Computed values

* Ru(0001) with 1 ML of H in fcc sites, N atom (in C8H23N2Si; bonded to H, 2 C and Si) of reacted SiH2(NEt2)2 (turned into C8H23N2Si (with H from the slab, on Ru)), adsorbed at a surface density of 0.63 × 10¹⁴ per cm²: PBEsol ΔSCF on r²SCAN+rVV10 geometries (remark: its lab check passed, but had no case like this; other products may be lower) N 1s core-level binding energy (CLBE, Fermi-level reference, aligned to one measured peak) 400.87 eV
* bare Si(001)-2×1, band of the umbrella of SnH3 bonded to Ge (one mode per cell) at the reacting site after the step SnH4(g) → SnH3* + H* (at neighbouring atoms of two dimers in one row (bare Ge and bare Ge)), simulation cell of 2.4 nm²: PBEsol (remark: not checked against measurements; the product may have lower forms; rough, from few k-points) infrared intensity per cell, sum of the two in-plane polarizations 83 km/mol
* clean (111) surface of aluminum, Cl atom (in Cl4Ta; bonded to Ta; one of 2 alike) of the adsorbed product of the step TaCl5 → TaCl4* + Cl*, adsorbed at a surface density of 0.91 × 10¹⁴ per cm²: r²SCAN+rVV10 (remark: the product may have lower forms) d(Cl–Ta) 2.34 Å, z coordinate relative to the highest non-hydrogen atom of the slab without adsorbate 3.1 Å
* amorphous multicomponent oxide with In, Ga and Zn cations in a mole ratio of 1:3:2, O atom (bonded to 2 Ga and 1 Zn; 2.93 Å from the defect) at interstitial H (charge +1; as a hydroxyl; nearest metals Ga at 2.3 Å, Zn at 2.4 Å, Zn at 2.5 Å, Zn at 2.7 Å and Ga at 2.9 Å): HSE06 on r²SCAN geometries (remark: such values missed their lab check; a learned potential made the glass; includes a lasting rearrangement of the glass) C_Q(¹⁷O) 4.67 MHz
* gallium monophosphide, Va_Ga-N_P complex, charge -2, spin 1/2, about C1 symmetry, nucleus: P with 4 Ga at 2.36 to 2.41 Å, 7.45 Å from the atom with the most spin: HSE06 atomic spin population (Voronoi partitioning) 0.031 electrons, atomic s spin population ρs (PAW sphere) 0.002 electrons, p-orbital spin population in the atom's PAW sphere 0.018 electrons
* amorphous In-Ga-Zn oxide (In:Ga:Zn = 3:1:2), O atom (bonded to 1 In, 1 Ga and 2 Zn; to 1 In and 3 Zn without the defect; 2.79 Å from the defect) at interstitial H (charge +1; as a hydroxyl; nearest metals Ga at 2.3 Å, In at 2.7 Å, In at 2.7 Å, In at 2.9 Å and In at 2.9 Å): r²SCAN (remark: not checked against measurements; a learned potential made the glass; includes a lasting rearrangement of the glass; without the cell's charged background, about 0.2 eV higher per unit of positive charge; with the core hole its sign may differ) initial-state O 1s core-level shift (CLS) from the mean O binding energy in the defect-free film -0.07 eV, O 1s binding energy shift in the initial-state approximation, relative to the same atom without the defect 0.46 eV
* fluorinated monoclinic ZrO2(-111) surface at a F coverage of 18.0 nm⁻², ligand transfer F* + CCl4 → Cl* + CFCl3, which hands Cl to a top Zr atom (originally bonded to 5 F and 3 O), cell area 1.33 nm²: r²SCAN+rVV10 (remark: not checked against measurements; the starting site has a lower form; the surface is metastable, as it has a lower form) pre-reaction adsorption energy, negative for a bound state -0.46 eV, reaction energy with products still adsorbed, relative to the separated reactants 0.44 eV, energy of the separated products relative to the separated reactants, in the most stable surface configuration found 0.14 eV
* gas-phase ligand exchange Co(Me-amd)2 + AlH3 → CoH(Me-amd) + AlH2(Me-amd), Me-amd: N,N'-dimethylacetamidinate: ωB97M-V//ωB97X-D3(BJ) (remark: not checked against measurements) ΔrH(298 K) -56.6 kJ/mol, ΔG_rxn (100 °C, 1 bar) -73.7 kJ/mol, ΔG_rxn (200 °C, 1 bar) -79.0 kJ/mol, ΔG_rxn (300 °C, 1 bar) -84.3 kJ/mol, ΔG_rxn (400 °C, 1 bar) -89.8 kJ/mol
* excess Ni atom in non-crystalline WO3, in the +2 charge state, mean over the most stable site of each cell: r²SCAN (remark: a learned potential made the glass) Bader charge of Ni 1.44 e, net magnetic moment (spin) 2 Bohr magnetons
* (110) face of zinc-blende ZnS covered with one H2S per outermost zinc atom, with one in three molecules dissociated into SH and H, band of the S-H stretch of weakly hydrogen-bonded SH2 bonded to Zn (the lower in wavenumber of 2 such; one mode per cell) at the reacting site before the step S-H* + HfCl4 → S-HfCl3* + HCl, simulation cell of 1.2 nm²: PBEsol ω_harm 2131 1/cm
* CH3NH2 adsorbed on Al/Cu-terminated θ-CuAl2(101): detailed balance with unit sticking on r²SCAN+rVV10//rev-vdW-DF2 (remark: the same calculation in rev-vdW-DF2 missed its lab check on binding energies) log10(kd/s⁻¹) for desorption at 200 °C 4.2, log10(kd/s⁻¹) for desorption at 300 °C 6.2, log10(kd/s⁻¹) for desorption at 400 °C 7.6
* C2H5* + O* -> CH3CH* + OH* on Ir (100): optB88-vdW//rev-vdW-DF2 (remark: not checked against measurements) reaction energy for separately adsorbed reactants and products -0.45 eV
* an O vacancy with added H near the interface of amorphous La2O3 on amorphous SiO2, 3.1 Å into the amorphous La2O3 from interface 1: r²SCAN (remark: one site in one model; a lower electronic state wasn't relaxed; not checked against measurements) hydrogen binding energy with respect to interstitial H 5.5 Å into amorphous La2O3 (positive = bound), Fermi level at the conduction-band minimum of amorphous La2O3 -0.15 eV
* amorphous SiO2 with 4.1 OH per nm², band of the O-H stretch of hydrogen-bonded OH bonded to Si (the lower in wavenumber of 2 such; one mode per cell) at the reacting site before the step O-H* + SiMe3(OMe) → O-SiMe2(OMe)* + CH4, 1.5 nm² cell: rev-vdW-DF2 (remark: one small patch, and a learned potential made the glass) average length of the stretching bonds 0.986 Å
* a-InGaO (In:Ga = 1:5), Ga atom (bonded to 4 O; 2.57 Å from the defect) at interstitial H (charge -1; as a hydroxyl; nearest metals Ga at 2.6 Å, In at 2.7 Å, Ga at 2.8 Å, Ga at 2.9 Å and Ga at 3.2 Å): r²SCAN (remark: such values missed their lab check; a learned potential made the glass; metals trap two of the electrons, and in HSE06 such forms are almost never as stable as charge +1; includes a lasting rearrangement of the glass) nuclear quadrupole coupling constant C_Q of ⁷¹Ga -12.9 MHz, electric-field-gradient (EFG) asymmetry η 0.75
* the gas-phase dissociation Cr(CO)4(SMe2) → Cr(CO)3(SMe2) + CO: B2GP-PLYP-D3(BJ)//ωB97X-D3(BJ) (remark: not checked against measurements) ΔE_diss(0 K) 1.92 eV
* bilayer of GaSe-type In2SSe (S-In-In-Se from the bottom) in AbbA BccB stacking, site letters run upward through the stack, cations lowercase and anions uppercase: rev-vdW-DF2 (remark: not checked against measurements; sensitive to the choice of valence shells) interlayer distance between facing atomic planes 2.964 Å
* In vacancy near the Al2O3/cation-terminated In0.5Ga0.5As(001) interface, 9.3 Å into the In0.5Ga0.5As from interface 2, the lower cation-terminated (001) face of In0.5Ga0.5As against Al2O3, at a site bonded to 4 As: HSE06 (remark: one site in one model; the defect moves or rebonds away from this site; not converged with the cell's size; this method missed its lab check) effective correlation energy U_eff at charge state +1 0.88 eV, effective correlation energy U_eff at charge state 0 -0.44 eV, effective correlation energy U_eff at charge state -1 0.11 eV
* indium monophosphide in F-43m, ordered alloy with aluminum at a site fraction x = 1/8 on the indium sublattice, charge-neutral In7AlP8 cell with F-43m symmetry, sheared on the (111) plane in the [11-2] direction, remaining stresses relaxed to zero: r²SCAN ΔV/V0 at shear strain γ = 42% -6.2 %, ΔV/V0 at shear strain γ = 45.5% -7.4 %
* aminated monoclinic HfO2(001) with surface densities of 3.8 bridging NH2/nm² and 3.8 bridging OH/nm², band of the umbrella of CH3 bonded to Si (3 modes per cell) at the reacting site after the step N-H* + SiMe3(NMe2) → N-SiMe3* + HNMe2, simulation cell of 1.1 nm²: PBEsol (remark: such values missed their lab check in r2SCAN+rVV10; the product may have lower forms) intensity-weighted ⟨ν̃_harm⟩ 1203 1/cm
* clean (110) surface of tantalum, S atom (in FS; bonded to F, and to 4 Ta of the surface) of reacted SF6 (split into FS (on Ta) and 5 × F (on Ta)), adsorbed at a surface density of 0.81 × 10¹⁴ per cm²: r²SCAN ΔSCF on r²SCAN+rVV10 geometries (remark: its lab check passed, but had no case like this; other products may be lower) S 2p3/2 core-level binding energy (CLBE, Fermi-level reference, aligned to one measured peak) 163.18 eV
* dissociative (e,2e) ionization of gas-phase Cr(C6H6)(CO)2 to CO⁺ and neutral Cr(C6H6)(CO): ωB97M-V//ωB97X-D3(BJ) (remark: not checked against measurements; a ground state's spin is unsure) thermodynamic threshold energy at 0 K 15.51 eV
* Si0.5Ge0.5(100)-(2×1), with one Cl on each dimer atom, one impact of a neutral 35 eV Ar atom, incident along the normal, aimed at a point 0.1 Å from the highest Si atom, on a line that passes 0.64 Å from Cl 1.9 Å above the top and 0.10 Å from Si at the top, slab at 0 K, at the moment of the greatest force on the projectile: RPBE on r²SCAN geometries (remark: not checked against measurements; one trajectory, not a mean) E_pot relative to the resting slab plus the isolated projectile 15.64 eV
* Al(CH3CH(CH2)CH3)2* + ZrF4* → Al(CH3CH(CH2)CH3)2F* + ZrF3* at the Al-terminated D0_23-type ZrAl3(110) surface: harmonic transition-state theory on RPBE//rev-vdW-DF2 (remark: the saddle has no imaginary mode on a rigid slab) log10 of the forward rate constant in s⁻¹ at 200 °C, per site at unit coverages 4.8, log10 of the forward rate constant in s⁻¹ at 300 °C, per site at unit coverages 6.3, log10 of the forward rate constant in s⁻¹ at 400 °C, per site at unit coverages 7.4, common logarithm of the rate constant of the back reaction in s⁻¹ per site, at 300 °C and unit coverages 9.2